Computed values

LDA gives YSe (space group Fm-3m) (on the lattice of YPo) (remark: without LO-TO splitting) a highest zone-center phonon frequency of 112 cm-1.